Calculations on MgPbSeTe (space group P3m1) (at 3 GPa) with revTPSS (remark: doubtful) yield an effective mass of electrons of 0.41 m0. Calculations on WTa4N5 (space group P-6m2) (+2% uniaxial strain along [0001]) with r²SCAN yield a mean atomic volume of 10.8 A^3/atom. With rSCAN, we obtain for HfTaC2 (space group C2/m) (P4/mmm order) (remark: doubtful: it includes the strain energy of another functional's geometry) a ΔE relative to the Cm configuration of 14.73 meV per atom. Calculations on CrMo2WN4 (space group P3m1) with PBE (remark: doubtful: it includes the strain energy of another functional's geometry) yield an E_form of -0.56 eV atom⁻¹. Calculations on RuTa4S8 (space group P-3m1) (-1.5% biaxial strain in the (0001) plane) with PBE+D3(BJ) yield a lattice parameter along the a axis of 3.274 Å, a cell parameter along the c axis of 23.69 Å, a ρ_calc of 8.164 g/cm3, a mean nearest-neighbor separation of 2.438 Å, a min. Ru–1NN distance of 2.374 Å and a distance from Ru to its farthest first-shell neighbor of 2.374 Å. Calculations on TaW2Ge3Si3 (space group Cm) with r2SCAN+SOC (remark: doubtful: it includes the strain energy of another functional's geometry) yield an E_form of -0.11 eV atom⁻¹. With PBEsol, we obtain for Sr6GaN5 (space group P63/mcm) (+2% biaxial strain in the (0001) plane) an effective mass of electrons of 0.28 m0. Calculations on Ni2RuSi6 (space group P-3m1) with LDA (remark: doubtful: it includes the strain energy of another functional's geometry) yield an E_form of -0.43 eV atom⁻¹. With LDA, we obtain for PtTiSi2 (space group Pmmm) (-3.6% uniaxial strain along [010]) an electronic DOS in a window of about ±0.4 eV centered on the Fermi energy of 0.544 states/eV per atom. Calculations on CuLi2TeS3I (space group Cm) (+2% biaxial strain in the (010) plane, other dimensions held) with GLLB-SC yield a calculated Eg of 2.24 eV. Calculations on NiAuSe2 (space group Amm2) (at 1.5 GPa) with PBE yield an electronic DOS in a window of about ±0.4 eV centered on the Fermi energy of 0.800 states/eV per atom. With PET-OMAD-S (machine-learned potential), we obtain for Sn4Ge3Si5 (space group Cm) (+1% biaxial strain in the (010) plane) a mean atomic volume of 27.7 A^3/atom. Calculations on Ag2Mg (space group Immm) (-2.25% uniaxial strain along [001]) with r²SCAN yield a lowest q = 0 optical phonon frequency ν_opt (minus sign if imaginary) of 102.4 cm⁻¹. Calculations on NbC (space group Fm-3m) (on the lattice of HfC) with PBE yield a mean nearest-neighbor separation of 2.329 Å and an average nearest-neighbor distance at the 6-coordinate Nb site of 2.329 Å. With LDA, we obtain for Ti3TaSi4 (space group Pmmm) an E_form of -0.54 eV atom⁻¹. Calculations on PbRuS4 (space group Cmmm) with PET-OMat-S (machine-learned potential) yield a lowest q = 0 optical phonon frequency ν_opt (minus sign if imaginary) of -159.8 cm⁻¹. Calculations on AlAgCaLi (space group F-43m) with SevenNet-l3i5 (machine-learned potential) yield a mean atomic volume of 20.1 A^3/atom. With PBE, we obtain for NiCo3Si8 (space group Cmmm) (+1.6% biaxial strain in the (010) plane) a distance from Co to its farthest first-shell neighbor of 2.339 Å and a lattice strain Δd/d0 of the (010) planes of -1.838 %. Calculations on AlGa3In2As6 (space group P3m1) with SevenNet-l3i5 (machine-learned potential) yield an arithmetic mean of the Voigt and Reuss shear moduli of 27.23 GPa, a Young's modulus E in the Hill approximation of 70.20 GPa, an elastic stiffness constant C11 of 94.43 GPa, an elastic stiffness constant C12 of 36.17 GPa, an elastic stiffness constant C13 of 34.22 GPa and an elastic stiffness constant C33 of 100.4 GPa. Calculations on ordered Sn0.125Si0.875C (space group P3m1) (+2.4% biaxial strain in the (0001) plane) with PET-MAD-S 1.6 (machine-learned potential) yield a mean atomic volume of 11.5 A^3/atom. Calculations on MoTaO4 (space group P21/c) with MACE-MPA-0 (machine-learned potential) (remark: doubtful: it relaxed to a cell whose proportions differ from the given one's by over 8%) yield a bulk modulus B of 219 GPa. With LDA, we obtain for CSi3 (space group P3m1) (at 1.5 GPa) a mean atomic volume of 14.8 A^3/atom. With LDA, we obtain for GaScO3 (space group C2/m) (on the lattice of InGaO3) a calculated direct band gap of 3.519 eV. With LDA (VWN), we obtain for tetragonal LaOBiS2 (remark: doubtful) a directional harmonic mean hole mass ⟨1/mh*⟩⁻¹ of 1.512 m0. With PET-OMat-S (machine-learned potential), we obtain for ordered Hf0.75Zr0.25N (space group C2/m) (-2% uniaxial strain along [001]) a mean atomic volume of 11.7 A^3/atom. Calculations on a nanosheet of PtSnSe4 with LDA (remark: without LO-TO splitting) yield a highest phonon wavenumber at q = 0 (without LO–TO splitting) of 241 cm⁻¹. Calculations on Ba2SrTi3O9 (space group Cmmm) (at 20 GPa) with PBEsol yield a lattice parameter along the a axis of 5.427 Å, a b-axis length of 16.26 Å, a cell parameter along the c axis of 3.833 Å, a ρ_calc of 6.384 g/cm3, a mean nearest-neighbor separation of 2.069 Å and a min. Ti–1NN distance of 1.905 Å. Calculations on Ni2Fe3 (space group Immm) with WC yield a total magnetic moment per atom of 1.79 μB per atom. Measurements on Fe0.6Ni0.4 (alloy, Fm-3m) find a saturation moment per atom of 1.82 μB. With SevenNet-l3i5 (machine-learned potential), we obtain for BaSrHf2O6 (space group Fm-3m) a relative energy taking the P4/mmm atomic ordering with 33% unlike-species pairs as zero of 4.445 meV per atom. With PET-OMat-S (machine-learned potential), we obtain for AlZr2Sc (space group Fm-3m) a mean atomic volume of 21.1 A^3/atom. With PBE, we obtain for Cu5Ni3Pt2 (space group C2/m) (+3% uniaxial strain along [100]) a distance from Ni to its farthest first-shell neighbor of 2.667 Å and an avg. transverse strain εT of -0.893 %. With PBEsol, we obtain for SnTiBa2O6 (space group Amm2) (+2.4% uniaxial strain along [100]) an elastic strain energy of 5.098 meV per atom and a σ (uniaxial, tension positive) of 5.117 GPa.